{"formula": "Pd2CuGa", "sg": "P4/mmm", "xc": "PBEsol", "calculated bandgap energy [eV]": 0.00}
{"formula": "LaCuAuAg", "sg": "R3m", "xc": "PBEsol", "formation energy from the elements [eV per atom]": -0.33}
{"formula": "Sc2PdAg", "sg": "P4/mmm", "xc": "MACE-MPA-0 (machine-learned potential)", "lowest q = 0 optical phonon frequency ν_opt (minus sign if imaginary) [cm^-1]": 78.44}
{"formula": "Be2GeSiP4", "sg": "I-4", "xc": "r2SCAN", "cell volume per atom [Å^3/atom]": 17.1}
{"formula": "Sr3SbBr3", "sg": "Pm-3m", "xc": "PBEsol", "lowest q = 0 optical phonon frequency ν_opt (minus sign if imaginary) [cm^-1]": 35.90, "average high-frequency dielectric constant": 5.073, "κl,avg (300 K) [W/m-K]": 1.873, "mean phonon thermal conductivity κph at 300 K, excluding phonon-isotope scattering [W/m-K]": 1.880, "long-wavelength index of refraction (isotropic average)": 2.252, "optical anisotropy Δn (ne − no)": 0.000}
{"formula": "MgRh2NiC", "sg": "P4/mmm", "case": "-1.6% biaxial strain in the (110) plane", "xc": "HISS", "lowest q = 0 optical phonon frequency ν_opt (minus sign if imaginary) [cm^-1]": 116.5}
{"formula": "Y2AgAuTe", "sg": "P-6m2", "case": "under 3 GPa pressure", "xc": "PBEsol", "lowest q = 0 optical phonon frequency ν_opt (minus sign if imaginary) [cm^-1]": 43.11}
{"formula": "W4AlGe", "sg": "I422", "xc": "PBEsol", "density of states within about 0.2 eV of the Fermi energy [states/eV per atom]": 0.625, "arithmetic mean of the Voigt and Reuss shear moduli [GPa]": 107.1, "E_VRH [GPa]": 282.4, "C11 [GPa]": 378.3, "C12 [GPa]": 225.7, "C13 [GPa]": 181.8}
{"formula": "Ca2Sc2Si2O", "sg": "I4/mmm", "xc": "r2SCAN", "remark": "without LO-TO splitting", "maximum zone-center phonon frequency (no LO-TO splitting) [cm^-1]": 450}
{"formula": "CsYHgSe3", "sg": "Cmcm", "xc": "HSE06", "calculated bandgap energy [eV]": 2.34, "expt.": "optical gap 2.54 eV (orthorhombic, single crystal, (001) face)"}
{"formula": "TiHfZn4", "sg": "F-43m", "xc": "HSE06", "net magnetic moment μ [μ_B/atom]": 0.44}
{"formula": "Ti6Nb2VZn3", "sg": "Cmmm", "xc": "r2SCAN", "density of states within about 0.4 eV of the Fermi energy [states/eV per atom]": 1.258, "highest Gamma-point phonon wavenumber of the calculated cell [cm^-1]": 259.6, "mixing energy relative to Ti2VZn and Ti2NbZn in the P4/mmm structure [meV per atom]": 9.267}
{"formula": "Na2ZnSiS4", "sg": "I-4", "xc": "r2SCAN", "ρ_calc [g/cm3]": 2.523, "nearest-neighbor distance averaged over all atoms [angstrom]": 2.323, "cell length a [angstrom]": 6.283, "cell length c [angstrom]": 8.926, "mean Na-site bond distance (CN = 4) [angstrom]": 2.794}
{"formula": "MgPb3S2Se2", "sg": "Pmm2", "xc": "PET-OMAD-S (machine-learned potential)", "arithmetic mean of the Voigt and Reuss shear moduli [GPa]": 26.05, "E_VRH [GPa]": 67.25, "Poisson's ratio from the Hill-averaged bulk and shear moduli": 0.291, "longitudinal sound velocity vl (polycrystalline) [km/s]": 3.512, "polycrystalline transverse sound velocity [km/s]": 1.908, "θD from the mean sound velocity [K]": 216.2}
{"formula": "MoRu7", "sg": "Cmm2", "xc": "PBEsol", "bulk resistivity at room temperature [uOhm cm]": 13.9}
{"formula": "BeGePAs", "sg": "I212121", "xc": "optPBE-vdW", "cell volume per atom [Å^3/atom]": 19.2}